Calculated properties

TaNi4Al5 (space group P4/mmm), (110) surface, 8.0 Å thick layer; r²SCAN+rVV10 (remark: doubtful: it includes the strain energy of another functional's geometry); surface energy γ: 2.15 J/m2
Cu2HgSiSe2Te2 (space group Fmm2); DFT (r2SCAN); mean atomic volume: 25.3 Å³/atom
rhenium ditelluride (ReTe2) (space group P-1), two-dimensional crystal, layer number N = 1; r²SCAN+rVV10+SOC; ionization potential: 4.73 eV
SrPdAl3 (space group I4mm), (100) surface, 13.0 Å film; DFT (PBEsol) (remark: doubtful); density of states within about 0.2 eV of the Fermi energy: 0.524 states/eV per atom
Fr3OI (space group P6_3/mmc), (10-10) surface, 7.0 Å thick layer; LDA (VWN); calculated energy gap: 1.43 eV
ZrSnS3Se (space group Cm); HSE06+D3; calculated energy gap: 0.91 eV
Hg3Te2Se (space group Pm); DFT (r2SCAN); E_form: -0.20 eV atom⁻¹
UCu2Ge2 (space group I4/mmm); HSE12; density of states within about 0.2 eV of the Fermi energy: 0.220 states/eV per atom; electron spin polarization in an energy window around E_F: 34.71 %; maximum local spin moment: 2.535 μB [expt.: ordered moment 1.6 μB (ThCr2Si2 type, for U)]
La3Cu2Zn7 (space group C2/m), (100) surface, 4.4 Å thick layer; HSE12s; calculated energy gap: 0.00 eV
MnHgC4N4Se4 (space group I-4); N12; maximum local spin moment: 4.166 μB
ordered In0.5Al0.5P0.25As0.75 (space group Pmm2); hybrid DFT (HSE06); calculated maximum bandgap in the neighbourhood of the Fermi energy: 1.679 eV; calculated energy gap between occupied and unoccupied states: 1.679 eV
Ag3Al (space group P-6m2); DFT (PBEsol) (remark: doubtful); avg. Fermi velocity v_F: 11.35 10⁵ m/s